Formula, Symmetry, Case, expt., Method, Remark, Result
MgCuP, P4/nmm, -, -, DFT-r2SCAN, without LO-TO splitting, highest zone-center phonon frequency 346 cm⁻¹
In2Ga2AlP5, No. 119, -, -, DFT-HSE06, -, volume 22.4 Å³ per atom
SnHf2SiO8, No. 65, with the lattice vectors of SnGe2SiO8, -, DFT-r2SCAN, -, calculated smallest direct gap 3.078 eV
YAuZn2Ga, No. 119, -, -, DFT-r2SCAN, -, lowest optical phonon at the zone centre (negative if imaginary) 51.64 cm⁻¹
SrCaSc2Sb2O2, Pmm2, -, -, MACE-MPA-0 (machine-learned potential), -, lowest optical phonon at the zone centre (negative if imaginary) 67.87 cm⁻¹
LiCuInAlTe4, No. 82, -, -, HSE12, doubtful, mean electron effective mass 0.43 electron masses
ZnCuAg4, No. 12, -, -, DFT (LDA), -, density of states within about 0.2 eV of the Fermi level 0.274 states/eV per atom
Ba2SrSc, No. 216, -, -, MACE-MPA-0 (machine-learned potential), -, longitudinal speed of sound in a polycrystal 2.433 km/s; transverse speed of sound in a polycrystal 1.118 km/s; elastic Debye temperature 103.8 K
FrCuO2, No. 63, -, -, PBEsol+U, -, hole mass (harmonic mean over directions) 2.534 m_e; shear modulus (Hill average) 11.33 GPa; Young's modulus (Hill average) 30.49 GPa; Poisson's ratio (Hill average) 0.346; longitudinal speed of sound in a polycrystal 2.850 km/s; transverse speed of sound in a polycrystal 1.383 km/s
Ba2SrMg2P4, No. 12, -, -, DFT-r2SCAN, -, lowest optical phonon at the zone centre (negative if imaginary) 70.63 cm⁻¹
Ge2Si, No. 141, (110)-plane biaxial strain: -1%, -, DFT-HSE06, -, calculated smallest direct gap 0.979 eV
Ba2AgCu, No. 160, (11-20)-plane biaxial strain: -1%, -, DFT (LDA), -, "density of states within about 0.2 eV of the Fermi level 0.527 states/eV per atom; mean Fermi velocity 4.472 10⁵ m/s; energy relative to the unstrained cell 0.867 meV/atom; mean in-plane stress, positive in tension -0.390 GPa"
HgBe3STe3, No. 38, -, -, DFT-r2SCAN, -, highest zone-centre vibration of the computed cell 524.9 cm⁻¹
ordered Sc0.5Ga0.5N, No. 8, +1% [010] uniaxial strain, -, PET-OMAD-S (machine-learned potential), without LO-TO splitting, highest zone-center phonon frequency 688 cm⁻¹
In2Sb, No. 194, -, -, DFT-r2SCAN, -, calculated band gap 0.00 eV
SrPt2Zn3, No. 191, applied [11-20]–[1-100] shear of +2.25%, -, DFT-r2SCAN, -, density of states within about 0.2 eV of the Fermi level 0.331 states/eV per atom; energy relative to the unstrained cell 1.223 meV/atom; shear stress 0.928 GPa
Sr2Ag2HfSe5, No. 12, -, -, DFT-PBEsol, -, density 6.602 g/cm³; mean distance to the nearest neighbour 2.718 Å; lattice constant a 13.15 Å; lattice constant b 4.005 Å; lattice constant c 10.54 Å; β of the conventional cell 119.0 °
SnAu2Sb, No. 6, -, -, DFT-PBEsol, -, formation energy -0.12 eV per atom
BaSrMgB2S6, No. 8, (100)-plane biaxial strain: +1%, -, DFT-HSE06, -, calculated band gap 2.64 eV
Pb4CdTe5, No. 71, -, -, DFT-r2SCAN, -, calculated smallest direct gap 1.217 eV
Ba2Rh, No. 225, -, -, DFT-PBEsol, -, formation energy -0.12 eV per atom
Au2ZnCl4, No. 121, -, -, DFT (LDA), -, volume 23.9 Å³ per atom
In4NAs2P, No. 160, -, -, DFT-r2SCAN, -, density 5.570 g/cm³; mean distance to the nearest neighbour 2.438 Å; lattice constant a 4.090 Å; lattice constant c 40.38 Å; mean distance from the P site to its 4 nearest neighbours 2.534 Å
CuAuCdSnTe4, I-4, -, -, DFT-r2SCAN, -, formation energy -0.24 eV per atom
Zr2Nb2CN, No. 10, -, -, SevenNet-0 (machine-learned potential), without LO-TO splitting, highest zone-center phonon frequency 611 cm⁻¹
Mg6GeO8, Fm-3m, -1.5% biaxial strain in the (001) plane, -, DFT-r2SCAN, -, volume 9.6 Å³ per atom
Sc2ZnSnN4, Pm, -, -, DFT-r2SCAN, doubtful, hole mass (harmonic mean over directions) 1.648 m_e
SnPtS2TeSe, C2/m, -, -, N12-SX, -, calculated smallest direct gap 1.383 eV
NaLiTa2S4, No. 164, -, -, DFT-PBEsol, -, elastic Debye temperature 391.2 K
stannite Cu2CdSnSe4, I-42m, -2.4% biaxial strain in the (100) plane, unstrained Cu2CdSnSe4 (I-42m): band gap = 0.9 eV, DFT-HSE06, -, "calculated smallest direct gap 0.680 eV; energy relative to the unstrained cell 5.894 meV/atom; mean in-plane stress, positive in tension -1.576 GPa"
HfV3N4, No. 25, with the lattice vectors of HfNb3N4, -, MS0, -, net magnetic moment 0.37 μB per atom
BeHg4Te5, No. 82, -, -, r2SCAN+SOC, doubtful: the gap is so narrow that the bands may be crossed or inverted, calculated smallest direct gap 0.026 eV